{"formula": "LaAu6Si2", "sg": "P4/mmm", "case": "-0.8% biaxial strain in the (001) plane", "xc": "DFT-HSE06", "density of states within about 0.2 eV of the Fermi level [states/eV per atom]": 0.313, "energy relative to the unstrained cell [meV/atom]": 0.312, "mean in-plane stress, positive in tension [GPa]": -0.346}
{"formula": "Ti2CoPd", "sg": "P4/mmm", "xc": "DFT-r2SCAN", "density of states within about 0.2 eV of the Fermi level [states/eV per atom]": 1.104, "mean Fermi velocity [10⁵ m/s]": 2.311}
{"formula": "Hf5TaAg2", "sg": "P-4m2", "case": "-2.4% uniaxial strain along [001]", "xc": "DFT-r2SCAN", "density of states within about 0.2 eV of the Fermi level [states/eV per atom]": 0.896, "energy relative to the unstrained cell [meV/atom]": 8.732, "uniaxial stress, positive in tension [GPa]": -5.964}
{"formula": "Ti5TaSb2", "sg": "P-4m2", "xc": "DFT-r2SCAN", "remark": "doubtful: the average over energy may be far from the value at the Fermi level itself, and can even change the other way", "density of states within about 0.2 eV of the Fermi level [states/eV per atom]": 1.481}